Computed values

[CCSD(T)//ωB97X-D3(BJ)] gaseous Fe(CO)3, name: tricarbonyliron (remark: not checked against measurements; a large triples correction; a ground state's spin is unsure; spin-contaminated; an electronic state is unsure): anion vertical detachment energy = 2.49 eV